First-principles data

compound; symmetry; system; functional; remark; enthalpy of formation [eV atom⁻¹]
HfTe; P4/nmm; -; LDA; -; -0.75
GdP (gadolinium phosphide); Fm-3m; -; HSE; doubtful: it includes the strain energy of another functional's geometry; -1.73
Y2CoZn; Fm-3m; -; r2SCAN+rVV10; doubtful: it includes the strain energy of another functional's geometry; -0.16
CdAl4SbAs3Se; Pm; -; r2SCAN+D3(BJ); doubtful: it includes the strain energy of another functional's geometry; -0.53
CaCu2Al; R3m; -; MS-PBEl; doubtful: it includes the strain energy of another functional's geometry; -0.17
As2SSe2; R-3m; -; PBEsol+D3(BJ); -; -0.23
Sn2TeS6; P-31m; 2D form, 1 monolayer; TM; doubtful: it includes the strain energy of another functional's geometry; -0.34
HgAlBSnO6; R3; -; RPA@r2SCAN; -; -1.93
SnSSe; C2/c; 2D form, 1 monolayer; rVV10; -; -0.30
Hf3ZrSe6Te2; Cm; -; r2SCAN+D3(BJ); -; -1.41
SrAgP; P6_3/mmc; -; r²SCAN; -; -0.89
In2Ga3N3As2; Cm; -; PET-OMAD-S (machine-learned potential); -; -0.13
Ta3VW2; P4/mmm; -; PET-OMat-S (machine-learned potential); -; -0.05
Hf2NbVN4; Cm; -; r2SCAN+rVV10; -; -1.63
In3Ga2As4Sb; R3m; -; PET-OMat-S (machine-learned potential); -; -0.20
Sc4SbTeSeS; P2/m; -; LAK; doubtful: it includes the strain energy of another functional's geometry; -1.38
NiCuIn4; P4/mmm; -; PET-OMat-S (machine-learned potential); -; -0.08
BaCa3Ru4O12; Pm; -; MS-PBEl; doubtful: it includes the strain energy of another functional's geometry; -1.72
YInO3 (yttrium indium oxide); P6_3cm; -; LDA; doubtful: it includes the strain energy of another functional's geometry; -2.87
LiBa2RuO6; Fm-3m; -; GGA-PBEsol; doubtful; -2.00
Ag4Cd2Si2SeSTe6; P1; -; PET-OMAD-S (machine-learned potential); -; -0.16
LaIrZn; P-6m2; -; GGA-PBEsol; -; -0.48
TaVMo; Imma; -; r²SCAN; -; -0.15
Mn5Fe2; C2/c; -; r²SCAN; doubtful: it includes the strain energy of another functional's geometry; 0.53